Simulation summary

1. Al3GaIn3N7 (space group Cm, #8): PET-MAD-S 1.6 (machine-learned potential) G_VRH 88.41 GPa, VRH-averaged elastic modulus E 226.8 GPa, Poisson's ratio from the Hill-averaged bulk and shear moduli 0.282, Vickers hardness (empirical model) 13.35 GPa, longitudinal wave velocity of the polycrystalline aggregate 7.222 km/s, aggregate shear-wave velocity VS 3.976 km/s
2. orthorhombic SiS2 (space group Ibam), Sb substituting for Si, 1 in 12: r2SCAN+D3(BJ) a-axis lattice constant 5.367 Å, cell parameter along the b axis 9.936 Å, cell length c 5.605 Å, ⟨d⟩ from the doped site to its 4 NNs 2.484 Å, relative change in mean atomic volume 2.524 %
3. TiRhCu4 (space group F-43m), Nb substituting for Ti, 1 in 4: N12 ΔE_sub 0.21 eV
4. TaW6Mo (space group P4/mmm), Hf substituting for Ta, 1 in 4: GGA-PBEsol ΔE_sub 0.31 eV